crystal, theory, remark, result
film of a-Al0.5Si0.5O0.7N0.7 on GaN, dielectric-dependent PBE0, a learned potential made the glass, calculated insulator gap 5.86 eV
PdCoO2(01-12)/ScAs(100) junction, r²SCAN+rVV10, -, work of separation 1.32 J/m²; shortest distance across 1.96 Å; contact potential 0.660 eV
RbDyO2(0001)/6H SiC(0001)B interface, r²SCAN+rVV10 with HSE06 band edges, 4f levels left out, valence offset (film less substrate) 0.623 eV; conduction offset (film less substrate) 2.74 eV
SrHBr(001)/SrTiO3(100) interface, r²SCAN+rVV10 with HSE06 band edges, -, valence offset (film less substrate) 0.228 eV; conduction offset (film less substrate) 1.67 eV
Ti3Al(0001)/Ba2ZrS4(001) contact, r²SCAN+rVV10 with HSE06 band edges, this method failed a lab check: a barrier's change between two metals on one substrate, electron barrier -1.33 eV; hole barrier 2.69 eV
HoNiSb(110)/Ca2Ta2O7(110) junction, r²SCAN+rVV10, -, work of separation 0.837 J/m²; shortest distance across 1.98 Å; interface dipole 1.00 eV
two-layer Cr3Se4 slab, r²SCAN+rVV10, -, normal stiffness 56.7 GPa/nm; shear stiffness 19.0 GPa/nm; gap between the layers' outermost nuclei 3.01 Å
Fm-3m Pd(100) on Ia-3 Lu2O3(100), r²SCAN+rVV10, -, shortest distance across 1.98 Å; interface dipole 1.68 eV